K6WP4 (P63mc)
functional: r²SCAN+rVV10
calculated smallest valence-to-conduction band separation at the same k-point: 1.25 eV
calculated band gap including spin-orbit coupling: 1.14 eV

IInS4Sb2 (C2/m, No. 12)
functional: hybrid DFT (HSE06)
calculated smallest valence-to-conduction band separation at the same k-point: 1.55 eV
calculated band gap including spin-orbit coupling: 1.29 eV
calculated min. direct gap (incl. SOC): 1.38 eV